formula, system, method, remark, result
O vacancy with added NH near the interface of amorphous Al2O3 on bixbyite In2O3(001), at a depth of 0.1 Å in amorphous Al2O3 from interface 1, r²SCAN, one site in one model; this method missed its lab check, "equilibrium N-H bond length, charge state 0 1.012 angstrom; ν̃_harm(N-H), charge state 0 3540 1/cm; anharmonic ν̃(N–H) stretch, charge state 0 3396 1/cm; harmonic ν̃(N–D) for defect charge 0 2586 1/cm; anharmonic N-deuterium stretching vibrational frequency in the 0 charge state 2509 1/cm"
N dangling bond (backed by three Ga) with added H near the interface of SiO2 on the polar faces of GaN, "1.1 Å inside GaN from interface 2, SiO2/GaN on the (000-1) N face", r²SCAN, one site in one model; this method missed its lab check, "equilibrium N-H bond length, charge state 0 1.019 angstrom; ν̃_harm(N-H), charge state 0 3433 1/cm; anharmonic ν̃(N–H) stretch, charge state 0 3270 1/cm; harmonic ν̃(N–D) for defect charge 0 2508 1/cm; anharmonic N-deuterium stretching vibrational frequency in the 0 charge state 2421 1/cm"
gaseous Hnacnac⁺, "doublet, cation of: N,N'-dimethyl-2,4-pentanediimine (enamine)", ωB97X-D3(BJ), -, d(N-H) 1.041 angstrom
gaseous aniline, -, ωB97X-D3(BJ), -, d(N-H) 1.008 angstrom; d(N-C) 1.399 angstrom; shortest distance between two bonded carbon atoms 1.394 angstrom; longest C–C bond 1.404 angstrom; d(C-H) 1.095 angstrom
an O vacancy with added NH near the interface of amorphous Al2O3 on amorphous InGaZnO4, 2.4 Å into the amorphous InGaZnO4 from interface 1, r²SCAN, one site in one model; this method missed its lab check, "equilibrium N-H bond length, charge state 0 1.014 angstrom; ν̃_harm(N-H), charge state 0 3473 1/cm; anharmonic ν̃(N–H) stretch, charge state 0 3295 1/cm; harmonic ν̃(N–D) for defect charge 0 2538 1/cm; anharmonic N-deuterium stretching vibrational frequency in the 0 charge state 2443 1/cm"
O vacancy decorated with NH near the interface of amorphous SiO2 on amorphous InGaZnO4, at a depth of 1.2 Å in amorphous InGaZnO4 from interface 2, r²SCAN, one site in one model; this method missed its lab check, "equilibrium N-H bond length, charge state 0 1.024 angstrom; ν̃_harm(N-H), charge state 0 3378 1/cm; anharmonic ν̃(N–H) stretch, charge state 0 3217 1/cm; harmonic ν̃(N–D) for defect charge 0 2468 1/cm; anharmonic N-deuterium stretching vibrational frequency in the 0 charge state 2382 1/cm"